DFT results

We ran r2SCAN on trigonal SrZnPdF6 [P312, no. 149] and found that its F_vib(50 K) is 42 meV per atom, its F_vib(100 K) is 39 meV per atom, its F_vib(200 K) is 24 meV per atom, its F_vib(298 K) is -1 meV per atom, its F_vib(600 K) is -117 meV per atom and its F_vib(1000 K) is -330 meV per atom. We ran HSE06 with spin–orbit coupling on conduction-band electrons in CsCl-type TiOs and found that its thermopower at 900 K for a doping level of 1e+18 cm⁻³ is 1 uV/K, its thermopower at 900 K for a doping level of 1e+19 cm⁻³ is 1 uV/K, its thermopower at 900 K for a doping level of 1e+20 cm⁻³ is 0 uV/K and its thermopower at 900 K for a doping level of 1e+21 cm⁻³ is -3 uV/K. We ran r2SCAN on Na2ZnB6O11 [C2/c] and found that its constant-volume specific heat (Cv, 298 K) is 0.799 J g⁻¹ K⁻¹. We ran r²SCAN+rVV10 and r²SCAN on orthorhombic Ge2SeS [Pmc21, no. 26] and found that its position of the strongest Raman peak is 176 cm-1, its percentage of the total Raman spectral area in the strongest line is 26, its absolute Raman scattering efficiency of the strongest line is 16000 ×10⁻⁹ per cm per sr, its spectrally integrated Raman efficiency (all bands) is 62000 ×10⁻⁹ per cm per sr and its isotropic average of the electronic dielectric tensor is 11.83. We ran r²SCAN+U on monoclinic La2FeGaO6 [P21/c, no. 14] (temperature: 300 K) and found that its cubic-to-harmonic force ratio in percent at classical thermal displacements is 14, its percentage contribution of four-phonon processes to the scattering of heat-carrying phonons is 6 and its tunnelling contribution as a percentage of thermal conductivity is 12. When half-Heusler TaCoSn [F-43m] is calculated with r2SCAN, the largest electro-optic tensor element rij is 1.87 pm/V, the maximum electro-optic figure of merit n³r is 160 pm/V, the largest n³r divided by the dielectric constant along the field is 5.42 pm/V and the refractive index n is 4.402. We ran r²SCAN+rVV10 on rhombohedral AlSiTe [R-3m, no. 166] (temperature: 300 K) and found that its v_median of heat carriers along the axis of largest κ is 2.1 km s⁻¹ and its τ_median of heat carriers along the axis of largest κ is 51 ps. We ran r2SCAN on orthorhombic LaWO4Cl [Pnma, no. 62] and found that its cell volume per atom is 16.0 Å3/atom. We ran HSE06 with spin–orbit coupling on conduction-band electrons in trigonal YScTeO6 [P-31c, no. 163] and found that its (PF/τ)_max (300 K) is 18 ×10¹⁰ W/(m K² s), its (PF/τ)_max (600 K) is 36 ×10¹⁰ W/(m K² s) and its (PF/τ)_max (900 K) is 45 ×10¹⁰ W/(m K² s). We ran r²SCAN with spin–orbit coupling on p-type carriers in orthorhombic AgCuS [Cmcm, no. 63] (remark: The undoped crystal's own electrons and holes change the coefficient by 10 μV/K or more up to 10¹⁹ per cm³ at 600 K and up to 10²⁰ at 900 K, and the second set's often at heavier doping and lower temperature too. Those values, of which some even have their sign reversed, hang on the gap, and on giving electrons and holes the same relaxation time. r2SCAN usually makes a gap too narrow. HSE06 gives these bands a gap of 1.03 eV) and found that its thermopower at 300 K for a doping level of 1e+18 cm⁻³ is 457 uV/K, its thermopower at 300 K for a doping level of 1e+19 cm⁻³ is 264 uV/K, its thermopower at 300 K for a doping level of 1e+20 cm⁻³ is 102 uV/K and its thermopower at 300 K for a doping level of 1e+21 cm⁻³ is 50 uV/K. We ran r²SCAN with spin–orbit coupling on p-type carriers in tetragonal AgInGeS4 [I-4, no. 82] and found that its thermopower at 900 K for a doping level of 1e+18 cm⁻³ is 825 uV/K, its thermopower at 900 K for a doping level of 1e+19 cm⁻³ is 627 uV/K, its thermopower at 900 K for a doping level of 1e+20 cm⁻³ is 428 uV/K and its thermopower at 900 K for a doping level of 1e+21 cm⁻³ is 230 uV/K. We ran HSE06 with spin–orbit coupling on conduction-band electrons in tetragonal Cs2PdH4 [P42/mnm, no. 136] and found that its (PF/τ)_max (300 K) is 9.6 ×10¹⁰ W/(m K² s), its (PF/τ)_max (600 K) is 25 ×10¹⁰ W/(m K² s) and its (PF/τ)_max (900 K) is 37 ×10¹⁰ W/(m K² s). When monoclinic Sr2FeAl3O8 [P21, no. 4] is calculated with r²SCAN+U, the highest phonon frequency ω_max is 899 cm-1, the highest long-wavelength LO phonon frequency ωLO is 897 cm-1, the phonon band center is 401 cm-1, the ΘD from the first moment of the phonon DOS is 770 K, the largest gap in the phonon spectrum is 19 cm-1 and the zero-point energy (ZPE) is 74.7 meV per atom. We ran r2SCAN on orthorhombic TaO2 [Pbca, no. 61] and found that its binding energy per atom relative to free atoms (SOC included) is 7.23 eV/atom. We ran r²SCAN+rVV10 and r²SCAN on orthorhombic Ba2YInS5 [Cmc21, no. 36] and found that its Fröhlich α (electrons) is 1.34, its polaron binding energy for electrons is 43 meV, its polaron effective mass m*p (electron) is 0.42 m_0, its hole Fröhlich coupling constant is 2.44, its hole-polaron binding energy Eb is 81 meV and its polaron-renormalised hole mass is 2.1 m_0. When Na3IrO4 [Cmmm] (at 300 K) is calculated with r2SCAN, the cubic-to-harmonic force ratio in percent at classical thermal displacements is 20, the percentage contribution of four-phonon processes to the scattering of heat-carrying phonons is 18 and the tunnelling contribution as a percentage of thermal conductivity is 3. We ran PBEsol on HSE06 bands with spin–orbit coupling on p-type carriers in chalcopyrite CuGaS2 [I-42d, no. 122] and found that its phonon cutoff energy is 48 meV. We ran r2SCAN on trigonal Li3CeSb2 [P-3m1, no. 164] and found that its lithium phonon band centre is 290 cm-1, its cerium phonon band centre is 98 cm-1 and its antimony phonon band centre is 100 cm-1. We ran HSE06 with spin–orbit coupling on electrons in K4PbF6 [R-3c] (remark: The electrons are so heavy that they may hop rather than move in bands, which the calculation assumes) and found that its thermopower at 900 K for a doping level of 1e+18 cm⁻³ is -807 uV/K, its thermopower at 900 K for a doping level of 1e+19 cm⁻³ is -609 uV/K, its thermopower at 900 K for a doping level of 1e+20 cm⁻³ is -410 uV/K and its thermopower at 900 K for a doping level of 1e+21 cm⁻³ is -204 uV/K. We ran r²SCAN+rVV10 on AlSe [P63/mmc] (at 300 K) and found that its wavenumber below which modes carry 50% of the heat in a polycrystal with 100 nm grains is 85 cm-1 and its wavenumber below which modes carry 90% of the heat in a polycrystal with 100 nm grains is 121 cm-1. When Ag2CdSnSe4 [I-42m] is calculated with HSE06 with spin–orbit coupling, the intrinsic carrier concentration at 600 K is 1.9e+16 cm^-3 and the intrinsic carrier concentration at 900 K is 3.6e+17 cm^-3. We ran r²SCAN+U on monoclinic MnAsO4·H2O [C2/c, no. 15] and found that its magnetic moment is 0.00 Bohr magnetons per atom. When orthorhombic BaCuScTe3 [Cmcm, no. 63] is calculated with r²SCAN with spin–orbit coupling (remark: The undoped crystal's own electrons and holes change the coefficient by 10 μV/K or more up to 10¹⁹ per cm³ at 600 K and up to 10¹⁹ at 900 K, and the second set's often at heavier doping and lower temperature too. Those values hang on the gap, and on giving electrons and holes the same relaxation time. r2SCAN usually makes a gap too narrow. HSE06 gives these bands a gap of 0.60 eV), the intrinsic carrier concentration at 300 K is 6.9e+16 cm^-3, the intrinsic carrier concentration at 600 K is 2.4e+18 cm^-3 and the intrinsic carrier concentration at 900 K is 1.1e+19 cm^-3. When orthorhombic SnO [Pmn21, no. 31] is calculated with r²SCAN and r²SCAN+rVV10, the static k value is 11.6. As measured, SnO (tP4, P4/nmm) has a static permittivity of 9.72.